DFT results

compound; space group; method; result
V12Sn3Ge; Pmmm, #47; r²SCAN; "number of 3d electrons per vanadium atom in filled states 4.0; V 3d-band center vs. EF (occupied states) -1.49 eV; number of 5s electrons per tin atom in filled states 1.3; Sn 5s-band center vs. EF (occupied states) -8.64 eV; number of 5p electrons per tin atom in filled states 3.3; Sn 5p-band center vs. EF (occupied states) -3.47 eV"
BaIr3Zn2; P6/mmm, #191; r²SCAN; "number of 5p electrons per barium atom in filled states 6.0; Ba 5p-band center vs. EF (occupied states) -12.66 eV; number of 5d electrons per iridium atom in filled states 8.3; Ir 5d-band center vs. EF (occupied states) -2.22 eV; number of 3d electrons per zinc atom in filled states 9.9; Zn 3d-band center vs. EF (occupied states) -7.25 eV"